Simulation summary

MoPt6Cu (P4/mmm) by r²SCAN → average partial charge on molybdenum by Bader partitioning 1.33 e, average partial charge on platinum by Bader partitioning -0.29 e, average partial charge on copper by Bader partitioning 0.44 e
Ga1 Mg2 Pd1 (P2₁/m) by r²SCAN → average partial charge on magnesium by Bader partitioning 1.53 e, average partial charge on palladium by Bader partitioning -2.10 e, average partial charge on gallium by Bader partitioning -0.96 e
Hf3 Sn1 Zr2 (Cmmm) by r²SCAN → average partial charge on hafnium by Bader partitioning 0.19 e, average partial charge on zirconium by Bader partitioning 0.49 e, average partial charge on tin by Bader partitioning -1.55 e
Cl6 K1 Np1 Rb2 (P2₁/c) by r2SCAN+U → average partial charge on rubidium by Bader partitioning 0.88 e, average partial charge on potassium by Bader partitioning 0.86 e, average partial charge on neptunium by Bader partitioning 2.11 e, average partial charge on chlorine by Bader partitioning -0.79 e
Cu1 Lu1 Si1 (P6₃/mmc) by r²SCAN → average partial charge on lutetium by Bader partitioning 1.68 e, average partial charge on copper by Bader partitioning -0.65 e, average partial charge on silicon by Bader partitioning -1.03 e
In3 Sc5 Sr1 (P6₃/mcm) by r²SCAN → average partial charge on strontium by Bader partitioning 1.08 e, average partial charge on scandium by Bader partitioning 1.23 e, average partial charge on indium by Bader partitioning -2.41 e
Ca2 Ge1 O4 (P2₁/c) by r²SCAN → average partial charge on calcium by Bader partitioning 1.61 e, average partial charge on germanium by Bader partitioning 2.37 e, average partial charge on oxygen by Bader partitioning -1.40 e
Al2SnO5 (Cmcm) by r²SCAN → average partial charge on aluminum by Bader partitioning 2.59 e, average partial charge on tin by Bader partitioning 2.60 e, average partial charge on oxygen by Bader partitioning -1.56 e
Br6 Cs4 In1 (P4/mnc) by r2SCAN+rVV10 → average partial charge on cesium by Bader partitioning 0.83 e, average partial charge on indium by Bader partitioning 1.06 e, average partial charge on bromine by Bader partitioning -0.73 e
Ac1 K1 O8 W2 (C2/m) by r²SCAN → average partial charge on potassium by Bader partitioning 0.89 e, average partial charge on actinium by Bader partitioning 2.42 e, average partial charge on tungsten by Bader partitioning 3.07 e, average partial charge on oxygen by Bader partitioning -1.18 e
Ba2 O3 Sr1 (Fddd) by r²SCAN → average partial charge on barium by Bader partitioning 1.47 e, average partial charge on strontium by Bader partitioning 1.55 e, average partial charge on oxygen by Bader partitioning -1.50 e
I6 Pb2 Rb1 Tl1 (R3) by r2SCAN+rVV10 → average partial charge on rubidium by Bader partitioning 0.85 e, average partial charge on thallium by Bader partitioning 0.63 e, average partial charge on lead by Bader partitioning 1.02 e, average partial charge on iodine by Bader partitioning -0.59 e
Ca1 Ge3 Rh6 Sb1 (P6̄m2) by r²SCAN → average partial charge on calcium by Bader partitioning 1.42 e, average partial charge on rhodium by Bader partitioning -0.47 e, average partial charge on germanium by Bader partitioning 0.24 e, average partial charge on antimony by Bader partitioning 0.68 e
Ca2AsAt (R-3m) by r2SCAN+rVV10 → average partial charge on calcium by Bader partitioning 1.44 e, average partial charge on arsenic by Bader partitioning -2.04 e, average partial charge on astatine by Bader partitioning -0.84 e
C6 Mn21 Ta2 (Fmm2) by r²SCAN → average partial charge on tantalum by Bader partitioning 0.90 e, average partial charge on manganese by Bader partitioning 0.34 e, average partial charge on carbon by Bader partitioning -1.47 e
Ba3 Si23 (Pm3̄n) by r²SCAN → average partial charge on barium by Bader partitioning 1.28 e, average partial charge on silicon by Bader partitioning -0.17 e
Ca2InTaO6 (P21/c) by r²SCAN → average partial charge on calcium by Bader partitioning 1.61 e, average partial charge on indium by Bader partitioning 1.98 e, average partial charge on tantalum by Bader partitioning 3.00 e, average partial charge on oxygen by Bader partitioning -1.37 e
Co1 Fe2 Rh6 (Fmmm) by r²SCAN → average partial charge on iron by Bader partitioning 0.66 e, average partial charge on cobalt by Bader partitioning 0.30 e, average partial charge on rhodium by Bader partitioning -0.27 e
Al1 Hf2 Ni6 (P3̄m1) by r²SCAN → average partial charge on hafnium by Bader partitioning 1.68 e, average partial charge on nickel by Bader partitioning -0.87 e, average partial charge on aluminum by Bader partitioning 1.83 e
Ni5Ga (Cmmm) by r²SCAN → average partial charge on nickel by Bader partitioning -0.09 e, average partial charge on gallium by Bader partitioning 0.45 e
Co2 Ni1 Ti2 (Cmcm) by r²SCAN → average partial charge on titanium by Bader partitioning 1.34 e, average partial charge on cobalt by Bader partitioning -0.81 e, average partial charge on nickel by Bader partitioning -1.06 e
monoclinic Bi₂O₃ by r²SCAN → average partial charge on bismuth by Bader partitioning 1.87 e, average partial charge on oxygen by Bader partitioning -1.25 e
Al1 Cu1 Ni1 Zn1 (P4mm) by r²SCAN → average partial charge on nickel by Bader partitioning -1.21 e, average partial charge on copper by Bader partitioning -0.74 e, average partial charge on zinc by Bader partitioning 0.17 e, average partial charge on aluminum by Bader partitioning 1.78 e
Ir1 Ni3 (Pmm2) by r²SCAN → average partial charge on nickel by Bader partitioning 0.15 e, average partial charge on iridium by Bader partitioning -0.45 e
CaS2O6 (R3) by r2SCAN+rVV10 → average partial charge on calcium by Bader partitioning 1.69 e, average partial charge on sulfur by Bader partitioning 3.30 e, average partial charge on oxygen by Bader partitioning -1.38 e
Ir2 Mg2 Ru1 Sc5 (P4/mbm) by r²SCAN → average partial charge on scandium by Bader partitioning 1.41 e, average partial charge on magnesium by Bader partitioning 0.63 e, average partial charge on ruthenium by Bader partitioning -2.70 e, average partial charge on iridium by Bader partitioning -2.80 e
Ba1 Cu6 Se1 Te6 (P2) by r²SCAN → average partial charge on barium by Bader partitioning 1.42 e, average partial charge on copper by Bader partitioning 0.23 e, average partial charge on tellurium by Bader partitioning -0.35 e, average partial charge on selenium by Bader partitioning -0.69 e
Mg8PdBi2 (C2/m) by r²SCAN → average partial charge on magnesium by Bader partitioning 1.13 e, average partial charge on palladium by Bader partitioning -4.25 e, average partial charge on bismuth by Bader partitioning -2.38 e
Ca2 Cl1 Cu1 O2 (R3̄m) by r²SCAN → average partial charge on calcium by Bader partitioning 1.57 e, average partial charge on copper by Bader partitioning 0.46 e, average partial charge on oxygen by Bader partitioning -1.37 e, average partial charge on chlorine by Bader partitioning -0.84 e
Ag6 Al1 Y2 (P3̄m1) by r²SCAN → average partial charge on yttrium by Bader partitioning 1.73 e, average partial charge on silver by Bader partitioning -0.74 e, average partial charge on aluminum by Bader partitioning 1.00 e
Au1 Ga2 La8 (C2/m) by r²SCAN → average partial charge on lanthanum by Bader partitioning 0.70 e, average partial charge on gold by Bader partitioning -2.05 e, average partial charge on gallium by Bader partitioning -1.78 e
Ge5 Pr2 Ru3 (Ibam) by r²SCAN → average partial charge on praseodymium by Bader partitioning 1.56 e, average partial charge on ruthenium by Bader partitioning -0.67 e, average partial charge on germanium by Bader partitioning -0.22 e